DFT results

Q: What does PET-OMAD-S+D3(BJ) (machine-learned potential) give for CdMgSTe (No. 25) ((100) biaxial strain, ε = -1.5%)?
A: The volume is 26.9 Å³ per atom.

Task: estimate the PET-OMAD-S (machine-learned potential) result for GePbCSn (No. 9) (pressure: 5 GPa).
Answer: volume 21.3 Å³ per atom

Task: estimate the BEEF-vdW result for Pt4Cu (No. 139).
Answer: volume 15.2 Å³ per atom

Task: estimate the DFT (PBEsol) result for ZrNbAl6 (No. 65).
Answer: volume 16.4 Å³ per atom

Task: estimate the r2SCAN meta-GGA result for Li5In4 (No. 164).
Answer: volume 19.3 Å³ per atom

Q: What does PET-MAD-S 1.6 (machine-learned potential) give for Cs2SeF2Cl4 (No. 139)?
A: The volume is 28.7 Å³ per atom.

Q: What does r2SCAN meta-GGA give for Hg2Zn5STe6 (No. 160)?
A: The volume is 29.1 Å³ per atom.

Task: estimate the PET-OMAD-S (machine-learned potential) result for Sn3Ge4C (P3m1) (+1% uniaxial strain along [0001]).
Answer: volume 23.8 Å³ per atom